Computed values

According to HSE06 hybrid DFT, a hafnium-on-aluminum substitution in InAl3As4 (P-43m, #215) (chemically ordered alloy) (remark: a further charge may be stable; this method missed its lab check) has a highest stable charge of 1 e and a lowest stable charge of 0.00 e.
According to DD-RSH-CAM, a tantalum-on-indium substitution in InAlP2 (P-4m2, #115) has a highest stable charge of 2 e.
At the HSE06 hybrid DFT level, interstitial Fe in wurtzite CdSe (P63mc) (remark: a lower state may be missing; a further charge may be stable; this method missed its lab check) shows a highest stable charge of 2 e and a lowest stable charge of 0.00 e.
At the HSE06 hybrid DFT level, a nitrogen-on-oxygen substitution in ferroelectric strontium bismuth tantalum oxide (lattice site of multiplicity 8 and Wyckoff letter b, bonded to 1 Ta, bond lengths averaging 1.89 Å) (remark: a further charge may be stable; not checked against measurements) shows a highest stable charge of 5 e and a lowest stable charge of -1 e.